DFT results

crystal	system	theory	remark	result
gas-phase reaction Co(EtCp)2 → Co(EtCp) + EtCp	-	rev-vdW-DF2//PBE0-D3(BJ)	not checked against measurements; a ground state's spin is unsure	molar reaction enthalpy at 298 K 404.3 kJ/mol
gas-phase reaction P(OtBu)3 + NH3 → P(NH2)(OtBu)2 + tBuOH	-	ωB97M-V//PBE0-D3(BJ)	not checked against measurements	enthalpy change of the reaction at 298 K 35.8 kJ/mol; reaction Gibbs energy, Δ_rG, at T = 298 K and p = 1 bar 24 kJ/mol; reaction Gibbs energy, Δ_rG, at T = 500 K and p = 1 bar 13 kJ/mol; reaction Gibbs energy, Δ_rG, at T = 700 K and p = 1 bar 2 kJ/mol
gas-phase reaction TiCp2Cl2 + HF → TiCp2FCl + HCl	-	ωB97M-V//PBE0-D3(BJ)	not checked against measurements	enthalpy change of the reaction at 298 K -13.4 kJ/mol; reaction Gibbs energy, Δ_rG, at T = 298 K and p = 1 bar -17 kJ/mol; reaction Gibbs energy, Δ_rG, at T = 500 K and p = 1 bar -19 kJ/mol; reaction Gibbs energy, Δ_rG, at T = 700 K and p = 1 bar -21 kJ/mol
gas-phase reaction Pb(NEt2)4 → PbH(NEt2)3 + EtN=CHMe	-	PBE0-D3(BJ)	not checked against measurements	enthalpy change of the reaction at 298 K 59.7 kJ/mol; reaction entropy at 298 K and 1 bar 209 J/(mol K)
gas-phase reaction GeCl3(NEtMe) → GeHCl3 + MeN=CHMe	-	ωB97M-V//PBE0-D3(BJ)	not checked against measurements	enthalpy change of the reaction at 298 K 98.1 kJ/mol; reaction Gibbs energy, Δ_rG, at T = 298 K and p = 1 bar 49 kJ/mol; reaction Gibbs energy, Δ_rG, at T = 500 K and p = 1 bar 13 kJ/mol; reaction Gibbs energy, Δ_rG, at T = 700 K and p = 1 bar -23 kJ/mol
oxidative addition Ru(CO)₄(g) + CH₃OH(g) → RuH(CH₃O)(CO)₄(g)	-	ωB97M-V//ωB97X-D3(BJ)	this method missed its lab check on transition metals' reaction enthalpies	ΔH of reaction at 298 K -48.0 kJ/mol; free enthalpy of reaction Δ_rG at 100 °C and 1 bar 15.2 kJ/mol; free enthalpy of reaction Δ_rG at 200 °C and 1 bar 32.6 kJ/mol; free enthalpy of reaction Δ_rG at 300 °C and 1 bar 49.9 kJ/mol; free enthalpy of reaction Δ_rG at 400 °C and 1 bar 67.1 kJ/mol
the gas-phase reaction MoO2Et2 → MoO2HEt + C2H4	-	ωB97M(2)//PBE0-D3(BJ)	not checked against measurements	enthalpy change of the reaction at 298 K 122.2 kJ/mol
homogeneous gas-phase silylation step MoOF₄ + Si₂H₆ → MoO(SiH₃)F₃ + SiH₃F	-	PBE0-D3(BJ)//ωB97X-D3(BJ)	not checked against measurements	ΔH of reaction at 298 K -23.9 kJ/mol
gas-phase reaction InMe2(OMe) → InHMe2 + HCHO	-	CCSD(T)//PBE0-D3(BJ)	not checked against measurements	enthalpy change of the reaction at 298 K 127.6 kJ/mol
the gas-phase ligand exchange Ni(CH2CHCH2)2 + AlH3 → NiH(CH2CHCH2) + AlH2(CH2CHCH2)	-	CCSD(T)//ωB97X-D3(BJ)	not checked against measurements; a large T1 diagnostic	ΔH of reaction at 298 K 139.3 kJ/mol
oxidative addition IrCl₃(g) + H₂(g) → IrH₂Cl₃(g)	-	CCSD(T)//ωB97X-D3(BJ)	the same calculation in ωB97M-V missed its lab check on transition metals' reaction enthalpies; a species has a lower, rearranged form; strong spin-orbit coupling is left out	ΔH of reaction at 298 K -66.3 kJ/mol
the gas-phase oxidative addition RhH(CO)3 + SiH2Cl2 → RhH(SiH2Cl)Cl(CO)3	-	ωB97M-V//ωB97X-D3(BJ)	this method missed its lab check on transition metals' reaction enthalpies	ΔH of reaction at 298 K -0.4 kJ/mol; free enthalpy of reaction Δ_rG at 100 °C and 1 bar 62.5 kJ/mol; free enthalpy of reaction Δ_rG at 200 °C and 1 bar 80.1 kJ/mol; free enthalpy of reaction Δ_rG at 300 °C and 1 bar 97.6 kJ/mol; free enthalpy of reaction Δ_rG at 400 °C and 1 bar 115.1 kJ/mol
gas-phase reaction InMe2(NHEt) → InHMe2 + HN=CHMe	-	CCSD(T)//PBE0-D3(BJ)	not checked against measurements	enthalpy change of the reaction at 298 K 109.2 kJ/mol
gas-phase reaction Si(CH3)3(N(CH3)2) + Si(O)(OSiH3)2 → Si(CH3)3(OSi(OSiH3)2(N(CH3)2))	second reactant: a molecular model of a silanone, which is an Si=O; surface modeled: silica	r²SCAN-D4//ωB97X-D3(BJ)	not checked against measurements	ΔH of reaction at 298 K -331.7 kJ/mol
gas-phase reaction AlH(CH3)Cl → Al(CH2)Cl + H2	-	r²SCAN+rVV10//PBE0-D3(BJ)	not checked against measurements	molar reaction enthalpy at 298 K 296.4 kJ/mol
homogeneous gas-phase silylation step TiBr₄ + SiHCl₃ → Ti(SiCl₃)Br₃ + HBr	-	CCSD(T)//ωB97X-D3(BJ)	not checked against measurements	ΔH of reaction at 298 K 158.2 kJ/mol
gas-phase reaction TiI4 + HF → TiFI3 + HI	-	ωB97M(2)//PBE0-D3(BJ)	not checked against measurements	enthalpy change of the reaction at 298 K -7.8 kJ/mol
formation of Mo(OH)₂Cl₂ from MoO₂Cl₂ and H₂ via gas-phase addition	-	PBE0-D3(BJ)//ωB97X-D3(BJ)	not checked against measurements	ΔH of reaction at 298 K 3.8 kJ/mol
gas-phase reaction CuCl → Cu + Cl	-	PBE0-D3(BJ)	-	molar reaction enthalpy at 298 K 357.9 kJ/mol; reaction entropy at 298 K and 1 bar 94 J/(mol K)
gas-phase reaction HfCl4 + Si(OCH3)(OSiH3)3 → Hf(CH3O)Cl3 + SiCl(OSiH3)3	second reactant: a molecular model of a methoxy group; surface modeled: silica	CCSD(T)//ωB97X-D3(BJ)	not checked against measurements	ΔH of reaction at 298 K 12.8 kJ/mol
the gas-phase reaction Ir(CH2CHCHCH2)Cp → Ir(CH2CHCHCH)Cp + H	-	PBE0-D3(BJ)	not checked against measurements	molar reaction enthalpy at 298 K 401.0 kJ/mol; reaction entropy at 298 K and 1 bar 128 J/(mol K)
gas-phase reaction cyclo[C(CH3)CH2CH2CHCHCH] → cyclo[C(CH2)CH2CHCHCHCH] + H2	-	optB88-vdW//PBE0-D3(BJ)	not checked against measurements	molar reaction enthalpy at 298 K 96.7 kJ/mol
gas-phase conversion of Al(C₂H₅)₃ to Al(NH₂NH)(C₂H₅)₂ via protonolysis by N₂H₄ with release of C₂H₆	-	r²SCAN-D4//ωB97X-D3(BJ)	-	ΔH of reaction at 298 K -120.1 kJ/mol
formation of W(OH)₂Cl₄ from WOCl₄ and H₂O via gas-phase addition	-	ωB97M-V//ωB97X-D3(BJ)	not checked against measurements	ΔH of reaction at 298 K 10.8 kJ/mol; free enthalpy of reaction Δ_rG at 100 °C and 1 bar 64.8 kJ/mol; free enthalpy of reaction Δ_rG at 200 °C and 1 bar 79.1 kJ/mol; free enthalpy of reaction Δ_rG at 300 °C and 1 bar 93.2 kJ/mol; free enthalpy of reaction Δ_rG at 400 °C and 1 bar 107.1 kJ/mol